r2SCAN+rVV10 and r2SCAN predicts that In$_{5}$As$_{3}$Se$_{3}$ (space group Pmm2, No. 25) has a peak electromechanical coupling k² of the shear thickness mode of 2.5 %, a maximum effective transverse piezoelectric coefficient e$_{31}$,f of 0.22 C m⁻² and an energy-harvesting figure of merit FOM_max of 0.5 GPa.
r2SCAN predicts that VSbO5 (space group C2/c) has a V/N of 14.4 Å3/atom.
r2SCAN + spin-orbit coupling predicts that chalcopyrite CdGeAs$_{2}$ (remark: The undoped crystal's own electrons and holes change the coefficient by 10 μV/K or more up to 10¹⁹ per cm³ at 600 K and up to 10¹⁹ at 900 K, and the second set's often at heavier doping and lower temperature too. Those values, of which some even have their sign reversed, hang on the gap, and on giving electrons and holes the same relaxation time. r2SCAN usually makes a gap too narrow. HSE06 gives these bands a gap of 0.52 eV) has an intrinsic Seebeck coefficient at room temperature with DOS scattering of -223 μV/K, an intrinsic Seebeck coefficient at 600 K with DOS scattering of -109 μV/K and an intrinsic Seebeck coefficient at 900 K with DOS scattering of -74 μV/K.
r2SCAN+rVV10 gives CsLiHgS$_{2}$ (space group Cmme, No. 67) (at 300 kelvin) a frequency at 50% cumulative lattice thermal conductivity for 100 nm grains of 39 cm⁻¹ and a frequency at 90% cumulative lattice thermal conductivity for 100 nm grains of 127 cm⁻¹.
r2SCAN gives Sr$_{2}$MnN$_{3}$ (space group Cmce, No. 64) a Sr-projected ⟨ω$_{ph}$⟩ of 134 cm⁻¹, a Mn-projected ⟨ω$_{ph}$⟩ of 349 cm⁻¹ and a N-projected ⟨ω$_{ph}$⟩ of 437 cm⁻¹.
r2SCAN gives CaHPO$_{4}$ (space group P1, No. 1) (remark: signs depend on the cell's orientation) a piezoelectric constant e$_{31}$ of 0.03 C m⁻², a piezoelectric constant e$_{32}$ of 0.12 C m⁻², a piezoelectric constant e$_{33}$ of 0.35 C m⁻², a piezoelectric constant e$_{34}$ of -0.01 C m⁻², a piezoelectric constant e$_{35}$ of -0.02 C m⁻² and a piezoelectric constant e$_{36}$ of -0.05 C m⁻².
r2SCAN+rVV10 predicts that SrSnS$_{2}$ (space group P2$_{1}$/c, No. 14) (at 300 kelvin) has a frequency below which phonons contribute 50% of κ$_{L}$ of 43 cm⁻¹ and a frequency below which phonons contribute 90% of κ$_{L}$ of 127 cm⁻¹.
r2SCAN gives ZrTa(PO$_{4}$)$_{3}$ (space group R3c, No. 161) a highest phonon frequency ω$_{max}$ of 1289 cm⁻¹, a centroid of the phonon DOS of 501 cm⁻¹, a Debye temp. (from avg. phonon frequency) of 961 K, a width of the widest forbidden frequency range between phonon bands of 273 cm⁻¹, a zero-point vibrational energy (ZPVE) of 93.2 meV atom⁻¹ and a constant-volume specific heat (Cv, 298 K) of 0.490 J/(g K).